Simulation summary

rev-vdW-DF2 run on OH-terminated α-cristobalite SiO₂(101) with 4.9 single Si-OH groups per nm², band of the Si-O stretch of OH bonded to Hf and Si (mixed with the motion of the slab's own bonds; one mode per cell) at the reacting site after the step B-O-H* + HfCl4 → B-O-HfCl3* + HCl (earlier: BCl3 binds at O-H and loses Cl as HCl, then H2O replaces the grafted group's Cl with OH, releasing HCl (twice)), in-plane cell area of 1.6 nm² (remark: not checked against measurements; the product may have lower forms) finished: out-of-plane IR intensity per cell = 100 km/mol